Simulation summary

| Formula | Space group | Functional | Largest lasting moment of a d shell in the paramagnet [μB] | Largest instantaneous moment of a d shell [μB] | Mass enhancement of the quasiparticles |
|---|---|---|---|---|---|
| CoCu7 | P2/m | PBEsol+DMFT | 0.962 | 1.591 | 2.167 |